amorphous mixed oxide of indium, gallium and zinc in the atomic proportions 2:1:2, Zn atom (bonded to 4 O at 1.98 to 2.03 Å), defect-free, quenched sample 2; r2SCAN with semicore states (remark: such values missed their lab check; a learned potential made the glass); ⁶⁷Zn NMR quadrupolar coupling parameter C_Q 36.9 MHz
amorphous mixed oxide of indium, gallium and zinc in the atomic proportions 1:4:1, Ga atom (neighbours O at 1.80, 1.82, 1.83 and 1.94 Å; nearest metal Ga at 3.13 Å; 2.49 Å from the defect) at interstitial H (charge +1; as a hydroxyl; nearest metals Ga at 2.5 Å, Zn at 2.5 Å, In at 3.0 Å, Ga at 3.4 Å and In at 3.4 Å); HSE06 ΔSCF on r2SCAN geometries (remark: not checked against measurements; a learned potential made the glass; without the cell's charged background, about 0.2 eV higher per unit of positive charge); Ga 2p binding energy relative to the average for gallium in the defect-free film -0.07 eV